First-principles data

RPBE//r2SCAN+rVV10 predicts that the etch step ClF(g) → Cl (on the site's own Si) + F (on the site's own Si), with the surface's Si-Si (the named bond) and Si-F parted (the first reaction of ClF near the Si-Si back bond of (*Si)3SiF) on Si(111) covered by 1 ML F (one per top Si atom) (periodic surface cell, 1.15 nm² in area) (remark: not checked against measurements) has an E_ads before reaction (negative = bound) of 0.28 eV and a reaction energy from the separated reactants to the product of -2.71 eV.

ωB97M-V//r2SCAN+rVV10 with a CCSD(T) cluster correction predicts that the reaction O-H* + PO(OMe)3 → O-PO(OMe)2* + MeOH (first ligand exchange) on alpha-cristobalite SiO2 (101) surface, single silanol coverage 4.9 /nm² (slab model with a 1.63 nm² lateral cell) (remark: not checked against measurements) has an E_ads before reaction (negative = bound) of -1.19 eV, an overall reaction energy, from separated reactants to separated products of -0.66 eV, a reaction energy to the adsorbed product state, referenced to the separated reactants, before desorption of -1.11 eV and a desorption energy of the gaseous product of 0.45 eV.

rev-vdW-DF2//r2SCAN+rVV10 gives the reaction Si3H8(g) → SiH(SiH3)2* + H* (dissociative adsorption) at the two atoms of one dimer (bare Ge and bare Ge) on Si(001)-(2×1):H surface, apart from the reacting sites (slab model with a 2.36 nm² lateral cell) (remark: not checked against measurements) an E_ads before reaction (negative = bound) of -0.51 eV and a reaction energy relative to the separated reactants of -1.81 eV.